LAK + Landauer transport gives nitrogen at a Σ13 (510)[001] symmetrical tilt grain boundary in body-centered cubic tungsten (interstitial, 3.91 solute atoms per nm²) (remark: the same calculation in r2SCAN missed its lab check on pure metals' clean boundaries; the solute changed the boundary's structure; may not be converged) a specific resistance added to the clean boundary's of 0.848 fΩ m², a specific resistance of 1.71 fΩ m², a mean electron reflection probability of 57.0 % and a Landauer conductance per area of 0.3343 ×10¹⁵ S/m².

PBEsol+SOC + Landauer transport predicts that Ru at the Σ3(112)[1-10] symmetric tilt GB in fcc Ir (substituting for Ir, 5.52 solute atoms per nm²) (remark: the same calculation in r2SCAN missed its lab check on pure metals' clean boundaries; the solute hardly binds there; the solute's site lies off the boundary plane; may not be converged) has a specific resistance added to the clean boundary's of 0.053 fΩ m², a specific resistance of 0.655 fΩ m², a mean electron reflection probability of 55.5 % and a Landauer conductance per area of 0.8474 ×10¹⁵ S/m².